Crystal & Space group & Functional & Result \\
\hline
monoclinic Al₂Ga₃Sb₅ & C2, monoclinic & r²SCAN & average volume per atom 29.1 Å³ per atom \\
tetragonal AgKPo & P4/nmm, tetragonal & HSE06 & electron band mass 0.10 m₀ \\